ωB97M-V//ωB97X-D3(BJ) run on gas-phase dissociative electron attachment e⁻ + TaCl(OMe) → Ta(OMe)⁻ + Cl (remark: not checked against measurements; a ground state's spin is unsure; spin-contaminated) finished: thermodynamic threshold energy at 0 K = 5.13 eV
CCSD(T)//ωB97X-D3(BJ) run on gas-phase dissociative electron attachment e⁻ + SiMe2(NH2)2 → SiMe(NH2)2 + CH3⁻ (remark: not checked against measurements) finished: thermodynamic threshold energy at 0 K = 3.91 eV
CCSD(T)//ωB97X-D3(BJ) run on NH₂⁻ formation from GeF₃(NH₂) by gas-phase DEA with loss of neutral GeF₃ (remark: not checked against measurements) finished: thermodynamic threshold energy at 0 K = 3.27 eV
ωB97M-V//ωB97X-D3(BJ) run on EI fragmentation GeH₂(CO) + e⁻ → [CO]⁺ + GeH₂ + 2e⁻ (gas phase) (remark: not checked against measurements) finished: thermodynamic threshold energy at 0 K = 14.83 eV
PBE0-D3(BJ)//ωB97X-D3(BJ) run on gas-phase dissociative ionization e⁻ + Si(nBu)F2 → Si(nBu)F + F⁺ + 2 e⁻ (remark: not checked against measurements) finished: thermodynamic threshold energy at 0 K = 22.65 eV
ωB97M-V//ωB97X-D3(BJ) run on gas-phase ion-pair formation e⁻ + Ni(dmap)2 → Ni(dmap)⁻ + dmap⁺ (rearranged) + e⁻, dmap: 1-dimethylamino-2-propoxo (remark: not checked against measurements; a ground state's spin is unsure) finished: thermodynamic threshold energy at 0 K = 9.02 eV
ωB97M-V//ωB97X-D3(BJ) run on gas-phase dissociative electron attachment e⁻ + c-C4HF7 → c-C4F7⁻ + H, parent molecule: heptafluorocyclobutane (remark: not checked against measurements) finished: thermodynamic threshold energy at 0 K = 1.09 eV
B2GP-PLYP-D3(BJ)//ωB97X-D3(BJ) run on ionizing collision of an electron with a free IrO₂I₂ molecule producing IrOI₂ + O⁺ + 2e (remark: not checked against measurements; spin-contaminated) finished: thermodynamic threshold energy at 0 K = 17.04 eV